Simulation summary

At the r2SCAN+SOC level, Ge substituting for Al (next to 6 Al and 6 V) in TiV3Al2C2 (P3m1) (1 in 8) shows an electronic density of states near the Fermi level (within about 0.4 eV) of 0.510 states/eV per atom.

According to PBE+D3(BJ), Cl incorporated on the Se sublattice (site 1 of 6) in trigonal TiSnPtSe6 (P3m1) (1 in 24) has an electronic density of states near the Fermi level (within about 0.4 eV) of 0.308 states/eV per atom.

At the SCAN level, a neutral missing C atom in trigonal Ge3C (P3m1) (36-atom cell) shows an electronic density of states near the Fermi level (within about 0.4 eV) of 0.180 states/eV per atom.

At the LDA level, MnNiP (P-62m) shows an electronic density of states near the Fermi level (within about 0.4 eV) of 0.750 states/eV per atom, a spin polarization around the Fermi energy of -35.78 % and a largest atomic spin magnetic moment of 2.037 μB.

According to PBE+D2, Cl incorporated on the N sublattice in osbornite (titanium mononitride) (1 in 16) has an electronic density of states near the Fermi level (within about 0.4 eV) of 0.401 states/eV per atom.

At the PBEsol level, a neutral native Si interstitial in triclinic Al8C3Si3 (P1) (28-atom cell) shows an electronic density of states near the Fermi level (within about 0.4 eV) of 0.246 states/eV per atom.

At the PBE level, Hf2ZrC3 (P-3m1) shows an electronic density of states near the Fermi level (within about 0.4 eV) of 0.144 states/eV per atom.

According to r2SCAN, trigonal TaHf5CN5 (P3m1) (remark: doubtful) has an electronic density of states near the Fermi level (within about 0.4 eV) of 0.301 states/eV per atom.

In the lab, Fe (Im-3m) shows an ordered moment of 2.18 μB (for Fe, net of 3d and 4s parts, neutron diffraction). At the TPSS level, bcc Fe (Im-3m) shows an electronic density of states near the Fermi level (within about 0.4 eV) of 0.902 states/eV per atom, a spin polarization around the Fermi energy of 35.49 % and a largest atomic spin magnetic moment of 2.136 μB.

According to PW91, a neutral missing C atom in trigonal Ti4CN3 (P-3m1) (32-atom cell) has an electronic density of states near the Fermi level (within about 0.4 eV) of 0.345 states/eV per atom.

At the PBEsol level, fcc platinum shows an electronic density of states near the Fermi level (within about 0.4 eV) of 1.525 states/eV per atom.

According to PBE, Sn substituting for Si (10-fold site) in CoNiSi4 (R-3m) (25% Sn) has an electronic density of states near the Fermi level (within about 0.4 eV) of 0.267 states/eV per atom.

According to optB88-vdW, neutral antisite Pt on the Se sublattice in 1T-platinum diselenide (under +2.4% of biaxial strain in the (0001) plane, 27-atom cell) has an electronic density of states near the Fermi level (within about 0.4 eV) of 0.243 states/eV per atom.

At the PBE+D3 level, monoclinic In2Ga4As3N3 (Cm) shows an electronic density of states near the Fermi level (within about 0.4 eV) of 0.073 states/eV per atom.

At the r2SCAN level, P substituting for C (next to 2 Mn and 4 Nb) in NbMnC (Pnc2) (1 in 8) shows an electronic density of states near the Fermi level (within about 0.4 eV) of 0.494 states/eV per atom, a spin polarization around the Fermi energy of 7.28 %, a total magnetic moment per cell of 17.76 μB and a largest atomic spin magnetic moment of 2.708 μB.

According to PBE+rVV10L, a sheet of NbSn2Se6 has an electronic density of states near the Fermi level (within about 0.4 eV) of 0.315 states/eV per atom.